Calculated properties

Q: What does DFT-r2SCAN give for FeZrB4 (space group #65)?
A: The electric field gradient (EFG) V_zz at zirconium nuclei is -1.25 ×10²¹ V/m², the η of the EFG at Zr is 0.61, the magnitude of the Zr quadrupole coupling constant is 5.33 MHz, the frequency of the uppermost Zr NQR line is 1.50 MHz, the electric field gradient (EFG) V_zz at iron nuclei is -0.58 ×10²¹ V/m² and the η of the EFG at Fe is 0.80.